Relaxed structures from a DFT study of an adlayer of CH3C on Al/Ru-terminated RuAl(110)

They can include metastable forms and reference structures, such as a clean host or a free molecule. Learned potentials proposed many of the starting structures, and made any amorphous part.

A slab (Al32C16H24Ru32), relaxed in rev-vdW-DF2 with the first 32 atoms held:
104
Lattice="10.3674 0 0 -3.4558 9.7744 0 0 0 22.5" pbc="T T F"
Ru 0.864 1.222 6
Al 3.456 1.222 6
Ru 6.048 1.222 6
Al 8.639 1.222 6
Al 0 3.665 6
Ru 2.592 3.665 6
Al 5.184 3.665 6
Ru 7.776 3.665 6
Ru -0.864 6.109 6
Al 1.728 6.109 6
Ru 4.32 6.109 6
Al 6.912 6.109 6
Al -1.728 8.553 6
Ru 0.864 8.553 6
Al 3.456 8.553 6
Ru 6.048 8.553 6
Al 0 0 8.116
Ru 2.592 0 8.116
Al 5.184 0 8.116
Ru 7.776 0 8.116
Ru -0.864 2.444 8.116
Al 1.728 2.444 8.116
Ru 4.32 2.444 8.116
Al 6.912 2.444 8.116
Al -1.728 4.887 8.116
Ru 0.864 4.887 8.116
Al 3.456 4.887 8.116
Ru 6.048 4.887 8.116
Ru -2.592 7.331 8.116
Al 0 7.331 8.116
Ru 2.592 7.331 8.116
Al 5.184 7.331 8.116
Al 3.456 1.222 10.162
Al 8.64 1.222 10.162
Al 0 3.665 10.162
Al 5.184 3.665 10.162
Al 1.728 6.109 10.162
Al 6.912 6.109 10.162
Al -1.728 8.553 10.162
Al 3.456 8.553 10.162
Ru 0.864 1.222 10.271
Ru 6.048 1.222 10.27
Ru 2.592 3.665 10.27
Ru 7.776 3.665 10.271
Ru -0.864 6.109 10.27
Ru 4.32 6.109 10.27
Ru 0.864 8.553 10.27
Ru 6.048 8.553 10.27
Al 5.171 0.009 12.304
Al 6.924 2.435 12.306
Al 1.716 2.452 12.306
Al 3.469 4.878 12.305
Al 8.628 4.895 12.306
Al 0.013 7.321 12.304
Al 5.171 7.34 12.304
Al -3.444 9.766 12.306
Ru 2.592 -0.001 12.502
Ru 7.775 0 12.502
Ru -0.864 2.443 12.502
Ru 4.32 2.443 12.503
Ru 0.865 4.887 12.502
Ru 6.048 4.888 12.502
Ru -2.592 7.331 12.501
Ru 2.592 7.331 12.501
C 8.911 1.029 13.79
C 3.183 1.413 13.791
C 5.457 3.474 13.79
C -0.27 3.858 13.791
C 2.006 5.914 13.789
C 6.635 6.305 13.789
C -1.451 8.356 13.789
C 3.178 8.748 13.789
C 9.14 0.865 15.259
C 2.952 1.575 15.259
C 5.689 3.312 15.259
C -0.498 4.02 15.26
C 2.245 5.748 15.256
C 6.401 6.475 15.256
C -1.216 8.186 15.256
C 2.939 8.915 15.256
H 6.459 0.193 15.573
H 1.982 1.159 15.576
H -0.249 1.262 15.575
H 5.634 2.258 15.576
H 3.006 2.628 15.576
H 8.891 3.623 15.576
H 6.659 3.726 15.576
H 2.181 4.695 15.573
H -0.424 5.071 15.58
H 5.431 6.06 15.575
H 3.223 6.151 15.566
H -1.266 7.129 15.566
H 6.452 7.531 15.566
H 1.961 8.512 15.566
H -0.246 8.601 15.575
H 5.61 9.587 15.579
H 3.732 1.032 15.824
H 8.371 1.425 15.823
H 0.271 3.459 15.822
H 4.909 3.855 15.824
H 7.181 5.938 15.826
H 1.477 6.302 15.827
H 3.707 8.361 15.827
H -1.996 8.722 15.827

A slab (Al32C18H27Ru32), relaxed in rev-vdW-DF2 with the first 32 atoms held:
109
Lattice="10.3674 0 0 -3.4558 9.7744 0 0 0 22.5" pbc="T T F"
Ru 0.864 1.222 6
Al 3.456 1.222 6
Ru 6.048 1.222 6
Al 8.639 1.222 6
Al 0 3.665 6
Ru 2.592 3.665 6
Al 5.184 3.665 6
Ru 7.776 3.665 6
Ru -0.864 6.109 6
Al 1.728 6.109 6
Ru 4.32 6.109 6
Al 6.912 6.109 6
Al -1.728 8.553 6
Ru 0.864 8.553 6
Al 3.456 8.553 6
Ru 6.048 8.553 6
Al 0 0 8.116
Ru 2.592 0 8.116
Al 5.184 0 8.116
Ru 7.776 0 8.116
Ru -0.864 2.444 8.116
Al 1.728 2.444 8.116
Ru 4.32 2.444 8.116
Al 6.912 2.444 8.116
Al -1.728 4.887 8.116
Ru 0.864 4.887 8.116
Al 3.456 4.887 8.116
Ru 6.048 4.887 8.116
Ru -2.592 7.331 8.116
Al 0 7.331 8.116
Ru 2.592 7.331 8.116
Al 5.184 7.331 8.116
Al 3.45 1.22 10.159
Al 8.64 1.227 10.162
Al -0.001 3.66 10.156
Al 5.177 3.677 10.168
Ru -0.865 6.108 10.248
Al 1.742 6.108 10.165
Al 6.894 6.112 10.163
Al 3.464 8.541 10.168
Al -1.725 8.559 10.154
Ru 0.863 1.222 10.278
Ru 6.046 1.222 10.261
Ru 2.592 3.666 10.282
Ru 7.763 3.672 10.274
Ru 4.315 6.103 10.287
Ru 0.876 8.548 10.27
Ru 6.05 8.56 10.271
Al 5.137 0.004 12.278
Al 10.337 0.001 12.33
Al 1.746 2.446 12.331
Al 6.955 2.437 12.284
Al -1.706 4.857 12.259
Al -0.026 7.366 12.251
Al 5.221 7.392 12.33
Al 3.413 4.818 12.393
Ru 2.545 0.013 12.523
Ru 7.743 0.022 12.491
Ru -0.825 2.431 12.523
Ru 4.343 2.417 12.476
Ru 0.838 4.901 12.47
Ru 6.062 4.886 12.547
Ru -2.568 7.323 12.467
Ru 2.581 7.334 12.55
C 4.329 6.116 13.586
C 5.561 3.333 13.748
C 7.369 5.874 13.742
C 1.264 6.359 13.741
C 8.754 1.127 13.816
C 3.314 1.336 13.81
C 0.262 3.535 13.797
C -2.014 8.698 13.794
C 3.075 8.88 13.763
C 4.423 6.246 15.086
C 0.812 6.609 15.145
C 5.851 3.071 15.187
C 7.77 5.635 15.16
H 0.322 7.596 15.209
C 2.704 9.095 15.191
C 8.809 1.02 15.303
C 3.238 1.479 15.293
C 0.562 3.455 15.259
H 8.247 4.644 15.255
C -2.334 8.787 15.252
H 1.616 9.019 15.325
H 5.764 2.005 15.427
H 4.942 7.168 15.409
H 0.848 0.038 15.534
H 6.846 3.414 15.493
H 4.973 5.411 15.538
H 0.093 5.862 15.496
H -1.885 6.378 15.532
H 7.197 8.135 15.543
H 6.484 0.292 15.58
H 0.841 2.435 15.552
H 3.312 2.528 15.615
H 1.387 4.117 15.559
H 3.434 6.242 15.571
H 2.33 1.046 15.725
H 9.761 1.367 15.718
H 8.041 1.677 15.746
H 5.171 9.772 15.666
H 4.077 0.941 15.762
H 5.12 3.588 15.833
H 6.899 5.629 15.837
H 3.148 8.32 15.836
H -0.327 3.71 15.864
H 1.649 6.637 15.861
H -1.459 8.525 15.874

A slab (Al32C18H27Ru32), relaxed in rev-vdW-DF2 with the first 32 atoms held:
109
Lattice="10.3674 0 0 -3.4558 9.7744 0 0 0 22.5" pbc="T T F"
Ru 0.864 1.222 6
Al 3.456 1.222 6
Ru 6.048 1.222 6
Al 8.639 1.222 6
Al 0 3.665 6
Ru 2.592 3.665 6
Al 5.184 3.665 6
Ru 7.776 3.665 6
Ru -0.864 6.109 6
Al 1.728 6.109 6
Ru 4.32 6.109 6
Al 6.912 6.109 6
Al -1.728 8.553 6
Ru 0.864 8.553 6
Al 3.456 8.553 6
Ru 6.048 8.553 6
Al 0 0 8.116
Ru 2.592 0 8.116
Al 5.184 0 8.116
Ru 7.776 0 8.116
Ru -0.864 2.444 8.116
Al 1.728 2.444 8.116
Ru 4.32 2.444 8.116
Al 6.912 2.444 8.116
Al -1.728 4.887 8.116
Ru 0.864 4.887 8.116
Al 3.456 4.887 8.116
Ru 6.048 4.887 8.116
Ru -2.592 7.331 8.116
Al 0 7.331 8.116
Ru 2.592 7.331 8.116
Al 5.184 7.331 8.116
Al 8.643 1.224 10.142
Al 6.911 6.106 10.142
Al 3.466 1.213 10.175
Al 0.002 3.663 10.16
Al 5.18 3.671 10.161
Al 1.72 6.115 10.176
Al -1.711 8.554 10.162
Al 3.436 8.553 10.161
Ru 6.047 8.551 10.247
Ru 0.883 1.219 10.276
Ru 6.046 1.228 10.269
Ru 2.591 3.665 10.28
Ru 7.775 3.665 10.261
Ru -0.857 6.111 10.282
Ru 4.302 6.113 10.277
Ru 0.859 8.545 10.296
Al 10.35 0.019 12.245
Al 5.198 7.315 12.249
Al 5.217 0.075 12.342
Al 1.7 2.425 12.316
Al 6.863 2.468 12.308
Al -1.682 4.859 12.307
Al 3.485 4.903 12.314
Al -0.04 7.245 12.416
Ru 7.793 0.002 12.454
Ru 9.446 2.417 12.481
Ru 4.3 2.5 12.515
Ru 0.883 4.828 12.508
Ru 6.104 4.912 12.484
Ru 7.757 7.33 12.451
Ru 2.599 7.339 12.552
Ru -0.867 9.773 12.555
C 0.874 8.559 13.596
C 3.915 8.332 13.735
C -2.193 8.781 13.727
C 8.262 1.431 13.762
C 3.156 1.5 13.788
C 0.067 3.531 13.806
C 5.118 3.799 13.81
C 2.039 5.831 13.773
C 7.29 5.902 13.76
C 0.987 8.704 15.096
C -2.62 8.948 15.149
C 7.888 1.567 15.205
C 2.197 5.662 15.245
C 7.674 5.767 15.201
C 4.303 8.146 15.165
C 2.978 1.647 15.262
C 0.053 3.366 15.289
C 5.114 3.956 15.293
H 4.707 7.132 15.337
H 0.503 0.207 15.354
H 6.914 1.098 15.419
H -1.7 6.205 15.397
H 6.924 8.274 15.407
H 1.645 9.54 15.398
H 2.584 2.645 15.495
H 7.855 2.618 15.53
H 2.525 4.64 15.476
H 7.672 4.721 15.542
H 5.062 8.868 15.485
H -0.08 2.319 15.589
H 5.299 4.993 15.605
H 1.389 7.806 15.578
H 0.016 8.887 15.574
H 2.291 0.924 15.709
H 5.916 3.333 15.726
H -0.795 3.935 15.705
H 2.922 6.337 15.708
H 3.943 1.559 15.781
H 4.189 3.624 15.772
H 0.943 3.749 15.796
H 1.227 5.799 15.75
H 3.436 8.267 15.835
H 8.633 1.073 15.854
H 6.956 6.299 15.85
H -1.798 8.726 15.851

A slab (Al32C18H27Ru32), relaxed in rev-vdW-DF2 with the first 32 atoms held:
109
Lattice="10.3674 0 0 -3.4558 9.7744 0 0 0 22.5" pbc="T T F"
Ru 0.864 1.222 6
Al 3.456 1.222 6
Ru 6.048 1.222 6
Al 8.639 1.222 6
Al 0 3.665 6
Ru 2.592 3.665 6
Al 5.184 3.665 6
Ru 7.776 3.665 6
Ru -0.864 6.109 6
Al 1.728 6.109 6
Ru 4.32 6.109 6
Al 6.912 6.109 6
Al -1.728 8.553 6
Ru 0.864 8.553 6
Al 3.456 8.553 6
Ru 6.048 8.553 6
Al 0 0 8.116
Ru 2.592 0 8.116
Al 5.184 0 8.116
Ru 7.776 0 8.116
Ru -0.864 2.444 8.116
Al 1.728 2.444 8.116
Ru 4.32 2.444 8.116
Al 6.912 2.444 8.116
Al -1.728 4.887 8.116
Ru 0.864 4.887 8.116
Al 3.456 4.887 8.116
Ru 6.048 4.887 8.116
Ru -2.592 7.331 8.116
Al 0 7.331 8.116
Ru 2.592 7.331 8.116
Al 5.184 7.331 8.116
Ru 0.863 1.221 10.248
Al 3.46 1.227 10.154
Al 8.634 1.219 10.155
Al -0.006 3.679 10.165
Al 5.184 3.66 10.159
Al 1.713 6.113 10.168
Al 6.924 6.106 10.169
Al -1.72 8.537 10.163
Al 3.46 8.555 10.162
Ru 6.048 1.221 10.278
Ru 2.583 3.676 10.27
Ru 7.776 3.666 10.283
Ru -0.869 6.102 10.287
Ru 4.32 6.109 10.262
Ru 6.057 8.543 10.275
Ru 0.87 8.558 10.27
Al 10.33 0.013 12.258
Al 1.768 2.432 12.251
Al 6.905 2.462 12.33
Al 3.474 4.845 12.277
Al 0.045 7.387 12.328
Al 5.163 7.369 12.287
Al 1.738 9.746 12.33
Al 8.588 4.825 12.396
Ru 2.576 0.021 12.465
Ru 7.75 0.033 12.522
Ru -0.844 2.425 12.47
Ru 4.346 2.403 12.522
Ru 6.014 4.9 12.478
Ru 2.624 7.308 12.491
Ru 7.769 7.345 12.548
Ru 0.87 4.879 12.55
C -0.86 6.123 13.586
C 0.388 3.313 13.742
C -2.105 8.91 13.741
C 3.69 0.997 13.794
C 8.424 1.429 13.796
C 5.335 3.569 13.81
C 2.164 5.858 13.762
C 6.476 6.351 13.75
C 3.334 8.626 13.817
C 0.771 2.973 15.146
C -0.761 6.263 15.085
C 3.882 0.718 15.25
H 1.864 2.827 15.212
C 2.495 5.578 15.188
C 6.15 6.527 15.194
C -2.465 9.215 15.157
C 8.246 1.689 15.257
C 5.489 3.54 15.293
H 2.775 4.524 15.322
C 3.224 8.638 15.304
H 6.808 9.327 15.252
H 5.173 6.097 15.443
H -0.044 7.046 15.399
H 1.449 0.366 15.521
H 4.941 0.793 15.53
H 7.19 1.606 15.549
H 0.295 2.054 15.504
H -1.723 6.531 15.539
H 6.154 7.577 15.512
H 0.084 9.488 15.538
H 8.589 2.691 15.555
H 6.453 3.954 15.622
H -0.454 5.326 15.578
H 3.311 6.2 15.573
H 5.378 2.538 15.72
H 2.321 8.127 15.671
H 4.099 8.127 15.74
H 3.24 9.649 15.724
H 4.701 4.153 15.762
H 1.621 5.747 15.838
H 6.884 5.998 15.826
H -2.173 8.4 15.84
H 8.787 0.942 15.865
H 3.349 1.457 15.875
H 0.528 3.778 15.858

A slab (Al32C18H27Ru32), relaxed in rev-vdW-DF2 with the first 32 atoms held:
109
Lattice="10.3674 0 0 -3.4558 9.7744 0 0 0 22.5" pbc="T T F"
Ru 0.864 1.222 6
Al 3.456 1.222 6
Ru 6.048 1.222 6
Al 8.639 1.222 6
Al 0 3.665 6
Ru 2.592 3.665 6
Al 5.184 3.665 6
Ru 7.776 3.665 6
Ru -0.864 6.109 6
Al 1.728 6.109 6
Ru 4.32 6.109 6
Al 6.912 6.109 6
Al -1.728 8.553 6
Ru 0.864 8.553 6
Al 3.456 8.553 6
Ru 6.048 8.553 6
Al 0 0 8.116
Ru 2.592 0 8.116
Al 5.184 0 8.116
Ru 7.776 0 8.116
Ru -0.864 2.444 8.116
Al 1.728 2.444 8.116
Ru 4.32 2.444 8.116
Al 6.912 2.444 8.116
Al -1.728 4.887 8.116
Ru 0.864 4.887 8.116
Al 3.456 4.887 8.116
Ru 6.048 4.887 8.116
Ru -2.592 7.331 8.116
Al 0 7.331 8.116
Ru 2.592 7.331 8.116
Al 5.184 7.331 8.116
Ru 0.865 1.223 10.248
Al 3.461 1.224 10.156
Al 8.635 1.217 10.155
Al -0.008 3.681 10.163
Al 5.18 3.663 10.162
Al 1.716 6.112 10.169
Al 6.926 6.105 10.168
Al -1.722 8.539 10.165
Al 3.456 8.558 10.159
Ru 6.047 1.223 10.278
Ru 2.582 3.675 10.274
Ru 7.77 3.66 10.271
Ru -0.859 6.116 10.287
Ru 4.32 6.11 10.261
Ru 6.056 8.542 10.27
Ru 0.864 8.552 10.283
Al 10.327 0.012 12.25
Al 1.766 2.432 12.259
Al 6.903 2.471 12.331
Al 3.477 4.848 12.284
Al 8.595 4.831 12.329
Al 5.165 7.372 12.278
Al 1.734 9.756 12.33
Al 0.052 7.393 12.394
Ru 2.572 0.019 12.469
Ru 7.749 0.039 12.523
Ru -0.847 2.423 12.466
Ru 4.346 2.411 12.523
Ru 0.871 4.874 12.548
Ru 6.017 4.909 12.491
Ru 2.626 7.317 12.478
Ru 7.77 7.34 12.55
C -0.866 6.096 13.586
C 0.378 3.31 13.742
C 2.167 5.864 13.75
C -2.116 8.906 13.741
C 3.669 1.016 13.796
C 8.41 1.442 13.795
C 5.314 3.588 13.816
C 6.477 6.359 13.763
C 3.303 8.648 13.81
C -0.962 5.963 15.085
C -2.501 9.248 15.145
C 0.738 3.01 15.159
C 2.506 5.68 15.19
C 6.149 6.638 15.19
H 6.773 9.38 15.212
C 3.844 0.76 15.258
C 8.221 1.714 15.252
H 1.832 2.894 15.253
C 5.432 3.574 15.304
H 5.858 7.689 15.323
C 3.143 8.674 15.293
H -1.67 5.174 15.405
H 3.479 6.122 15.436
H 1.421 0.398 15.498
H 7.163 1.637 15.534
H 0.278 2.087 15.528
H 8.563 2.717 15.546
H 2.518 4.628 15.497
H 0.004 5.706 15.539
H 4.899 0.841 15.55
H 5.341 6.008 15.579
H -1.276 6.899 15.573
H 2.181 8.252 15.618
H 0.043 9.533 15.557
H 5.418 2.562 15.722
H 4.559 4.083 15.746
H 6.337 4.084 15.665
H 3.243 9.677 15.72
H 0.45 3.829 15.839
H 1.769 6.193 15.833
H 7.028 6.479 15.836
H 3.934 8.07 15.765
H 8.755 0.971 15.873
H 3.304 1.509 15.864
H -2.247 8.447 15.859

A slab (Al32C20H30Ru32), relaxed in rev-vdW-DF2 with the first 32 atoms held:
114
Lattice="10.3674 0 0 -3.4558 9.7744 0 0 0 22.5" pbc="T T F"
Ru 0.864 1.222 6
Al 3.456 1.222 6
Ru 6.048 1.222 6
Al 8.639 1.222 6
Al 0 3.665 6
Ru 2.592 3.665 6
Al 5.184 3.665 6
Ru 7.776 3.665 6
Ru -0.864 6.109 6
Al 1.728 6.109 6
Ru 4.32 6.109 6
Al 6.912 6.109 6
Al -1.728 8.553 6
Ru 0.864 8.553 6
Al 3.456 8.553 6
Ru 6.048 8.553 6
Al 0 0 8.116
Ru 2.592 0 8.116
Al 5.184 0 8.116
Ru 7.776 0 8.116
Ru -0.864 2.444 8.116
Al 1.728 2.444 8.116
Ru 4.32 2.444 8.116
Al 6.912 2.444 8.116
Al -1.728 4.887 8.116
Ru 0.864 4.887 8.116
Al 3.456 4.887 8.116
Ru 6.048 4.887 8.116
Ru -2.592 7.331 8.116
Al 0 7.331 8.116
Ru 2.592 7.331 8.116
Al 5.184 7.331 8.116
Al 3.439 1.234 10.143
Al 3.473 8.54 10.143
Al 8.622 1.229 10.168
Al -0.022 3.681 10.177
Al 5.197 3.651 10.168
Al 1.715 6.123 10.168
Al 6.933 6.094 10.176
Al -1.71 8.546 10.168
Ru 0.825 1.223 10.27
Ru 6.037 1.207 10.259
Ru 2.578 3.702 10.27
Ru 7.773 3.662 10.298
Ru -0.861 6.113 10.301
Ru 4.334 6.073 10.27
Ru 0.873 8.566 10.263
Ru 6.086 8.552 10.27
Al 1.724 2.447 12.193
Al 5.188 7.328 12.194
Al 0.003 -0.001 12.339
Al 5.185 0.001 12.343
Al 6.822 2.317 12.348
Al 3.454 4.889 12.338
Al -1.728 4.887 12.435
Al 0.089 7.457 12.362
Ru 2.591 0.044 12.453
Ru 4.278 2.433 12.453
Ru 9.455 2.429 12.537
Ru 6.05 4.837 12.537
Ru 0.86 4.935 12.536
Ru -2.545 7.344 12.536
Ru 2.634 7.344 12.454
Ru 4.324 9.731 12.453
C 7.701 3.56 13.604
C -0.792 6.21 13.611
C 0.476 3.326 13.672
C 6.434 6.445 13.672
C 8.945 0.895 13.771
C 3.721 1.038 13.769
C 4.773 3.844 13.771
C 2.129 5.936 13.77
C 3.195 8.74 13.77
C -2.023 8.872 13.771
C 0.988 2.962 15.023
C 5.922 6.804 15.024
H 1.027 1.875 15.144
C 7.71 3.571 15.116
C -0.829 6.16 15.122
H 4.881 6.485 15.143
C 3.902 0.919 15.242
H 2.006 3.334 15.173
H 5.939 7.888 15.178
C 3.022 8.869 15.243
C 8.993 0.791 15.256
C 4.66 3.856 15.255
C 2.22 5.94 15.256
C -2.047 8.958 15.257
H 8.728 3.491 15.518
H 7.29 4.501 15.519
H -0.416 5.218 15.506
H -1.854 6.228 15.506
H 6.539 0.137 15.576
H 1.274 0.212 15.615
H 4.86 1.333 15.576
H 7.136 2.753 15.572
H 3.649 3.605 15.6
H 3.231 6.171 15.615
H -0.265 6.963 15.617
H 2.062 8.467 15.585
H 5.652 9.53 15.599
H 0.398 9.653 15.584
H 8.045 1.139 15.679
H 9.772 1.389 15.736
H 5.316 3.088 15.68
H 4.952 4.794 15.734
H 1.895 5.017 15.744
H 1.576 6.731 15.656
H -2.798 8.332 15.746
H -1.08 8.631 15.654
H 3.113 1.466 15.783
H 0.363 3.365 15.843
H 6.506 6.343 15.842
H 3.808 8.316 15.783

A slab (Al32C20H30Ru32), relaxed in rev-vdW-DF2 with the first 32 atoms held:
114
Lattice="10.3674 0 0 -3.4558 9.7744 0 0 0 22.5" pbc="T T F"
Ru 0.864 1.222 6
Al 3.456 1.222 6
Ru 6.048 1.222 6
Al 8.639 1.222 6
Al 0 3.665 6
Ru 2.592 3.665 6
Al 5.184 3.665 6
Ru 7.776 3.665 6
Ru -0.864 6.109 6
Al 1.728 6.109 6
Ru 4.32 6.109 6
Al 6.912 6.109 6
Al -1.728 8.553 6
Ru 0.864 8.553 6
Al 3.456 8.553 6
Ru 6.048 8.553 6
Al 0 0 8.116
Ru 2.592 0 8.116
Al 5.184 0 8.116
Ru 7.776 0 8.116
Ru -0.864 2.444 8.116
Al 1.728 2.444 8.116
Ru 4.32 2.444 8.116
Al 6.912 2.444 8.116
Al -1.728 4.887 8.116
Ru 0.864 4.887 8.116
Al 3.456 4.887 8.116
Ru 6.048 4.887 8.116
Ru -2.592 7.331 8.116
Al 0 7.331 8.116
Ru 2.592 7.331 8.116
Al 5.184 7.331 8.116
Al 3.441 1.236 10.139
Al 3.474 8.544 10.139
Al 8.624 1.229 10.169
Al -0.023 3.679 10.179
Al 5.196 3.653 10.169
Al 1.714 6.119 10.164
Al 6.932 6.091 10.178
Al -1.714 8.543 10.164
Ru 0.878 8.572 10.242
Ru 0.829 1.223 10.27
Ru 6.044 1.216 10.278
Ru 2.575 3.697 10.272
Ru 7.77 3.657 10.318
Ru -0.865 6.107 10.289
Ru 4.333 6.077 10.27
Ru 6.083 8.547 10.272
Al 1.715 2.447 12.207
Al 5.191 7.32 12.207
Al 10.335 0.012 12.327
Al 3.479 4.861 12.327
Al 0.088 7.455 12.289
Al 1.72 9.762 12.339
Ru 2.574 0.039 12.44
Al 6.827 2.324 12.422
Al -1.72 4.899 12.445
Ru 2.634 7.327 12.44
Ru 4.274 2.409 12.45
Ru 9.466 2.438 12.546
Ru 6.055 4.85 12.545
Ru 0.871 4.94 12.544
Ru -2.544 7.355 12.545
Ru 4.303 9.72 12.451
C 7.72 3.586 13.647
C -0.767 6.246 13.586
C 0.475 3.352 13.695
C 6.458 6.453 13.695
C 8.87 0.936 13.767
C 3.706 1.009 13.765
C 4.838 3.788 13.766
C 2.192 5.905 13.758
C 3.172 8.716 13.765
C -2.074 8.921 13.758
C 0.955 3.062 15.076
H 2.054 3.086 15.09
C 7.869 3.795 15.142
C -0.664 6.393 15.083
C 6.023 6.808 15.075
H 5.686 7.854 15.09
C 3.846 0.831 15.238
C 8.773 0.901 15.25
C 4.838 3.686 15.249
C 2.457 5.824 15.221
C 2.958 8.787 15.238
C -2.237 9.145 15.222
H 0.652 2.076 15.441
H 8.922 3.769 15.443
H 7.488 4.778 15.444
H 5.19 6.199 15.436
H -0.05 7.259 15.384
H 1.332 0.428 15.483
H 7.774 1.257 15.529
H 5.512 2.866 15.528
H 3.411 6.291 15.485
H 2.018 8.309 15.541
H 0.257 9.559 15.54
H 6.405 0.043 15.611
H 4.818 1.171 15.612
H 2.469 4.805 15.611
H -0.217 5.51 15.561
H -1.646 6.521 15.56
H 7.17 8.809 15.616
H 3.855 3.418 15.656
H 5.399 9.659 15.656
H 3.089 1.419 15.782
H 9.482 1.539 15.789
H 7.356 3.066 15.785
H 0.611 3.808 15.813
H 5.198 4.569 15.787
H 1.682 6.353 15.791
H 6.839 6.725 15.814
H 3.768 8.275 15.782
H -1.472 8.6 15.79

A slab (Al32C22H33Ru32), relaxed in rev-vdW-DF2 with the first 32 atoms held:
119
Lattice="10.3674 0 0 -3.4558 9.7744 0 0 0 22.5" pbc="T T F"
Ru 0.864 1.222 6
Al 3.456 1.222 6
Ru 6.048 1.222 6
Al 8.639 1.222 6
Al 0 3.665 6
Ru 2.592 3.665 6
Al 5.184 3.665 6
Ru 7.776 3.665 6
Ru -0.864 6.109 6
Al 1.728 6.109 6
Ru 4.32 6.109 6
Al 6.912 6.109 6
Al -1.728 8.553 6
Ru 0.864 8.553 6
Al 3.456 8.553 6
Ru 6.048 8.553 6
Al 0 0 8.116
Ru 2.592 0 8.116
Al 5.184 0 8.116
Ru 7.776 0 8.116
Ru -0.864 2.444 8.116
Al 1.728 2.444 8.116
Ru 4.32 2.444 8.116
Al 6.912 2.444 8.116
Al -1.728 4.887 8.116
Ru 0.864 4.887 8.116
Al 3.456 4.887 8.116
Ru 6.048 4.887 8.116
Ru -2.592 7.331 8.116
Al 0 7.331 8.116
Ru 2.592 7.331 8.116
Al 5.184 7.331 8.116
Al 3.456 1.226 10.148
Ru 0.86 1.218 10.247
Al 8.633 1.22 10.155
Al 0 3.666 10.151
Al 5.175 3.668 10.169
Al 1.731 6.102 10.171
Al 6.906 6.123 10.174
Al -1.728 8.547 10.155
Al 3.47 8.552 10.175
Ru 6.042 1.218 10.309
Ru 2.582 3.653 10.255
Ru 7.754 3.69 10.3
Ru -0.867 6.103 10.31
Ru 4.32 6.113 10.256
Ru 0.893 8.542 10.298
Ru 6.058 8.566 10.273
Al 5.192 0.021 12.332
Al 1.664 2.354 12.338
Al 6.926 2.418 12.289
Al -1.712 4.898 12.337
Al 3.454 4.89 12.259
Al -0.033 7.342 12.287
Al 5.175 7.323 12.293
Ru 2.619 0.005 12.423
Al 0.064 0.092 12.357
Ru 9.484 2.455 12.429
Ru 4.261 2.476 12.476
Ru 0.906 4.829 12.475
Ru 5.995 4.921 12.519
Ru 2.629 7.29 12.531
Ru 7.734 7.385 12.507
Ru 4.38 9.748 12.504
C 2.599 3.673 13.568
C 6.049 8.54 13.591
C 3.75 0.985 13.747
C 5.642 3.313 13.691
C -0.314 3.836 13.749
C 7.371 5.801 13.733
C 4.277 6.103 13.658
C 1.209 6.417 13.69
C 2.994 8.889 13.736
C 8.45 1.425 13.761
C -1.462 8.457 13.751
C 5.951 3.057 15.116
C 2.583 3.636 15.056
C 4.245 6.08 15.139
C 0.802 6.559 15.106
C 6.098 8.56 15.078
C 3.731 1.017 15.231
C 8.515 1.409 15.244
C -0.262 3.749 15.23
C 7.506 5.66 15.201
C -1.464 8.588 15.227
C 2.818 8.988 15.202
H 6.014 1.986 15.325
H -0.228 6.219 15.254
H 6.907 3.485 15.393
H 0.826 7.592 15.439
H 0.175 2.789 15.522
H 2.007 2.807 15.479
H 3.586 3.543 15.47
H 2.175 4.549 15.487
H 7.874 4.67 15.46
H 3.241 6.253 15.543
H 6.534 7.646 15.481
H 1.843 8.628 15.52
H 5.108 8.656 15.522
H 6.677 9.381 15.505
H -1.897 9.556 15.5
H 6.337 0.238 15.58
H 2.705 1.085 15.6
H 9.558 1.337 15.568
H 4.604 5.134 15.558
H 4.88 6.853 15.585
H -0.462 8.596 15.645
H 4.15 0.118 15.686
H 7.983 0.589 15.716
H 4.266 1.85 15.668
H 8.136 2.324 15.695
H -1.246 3.76 15.703
H 0.316 4.521 15.725
H 6.558 5.763 15.745
H -2.121 6.327 15.651
H 5.238 3.492 15.837
H 1.441 6.027 15.831
H -2.023 7.837 15.78
H 3.519 8.366 15.774
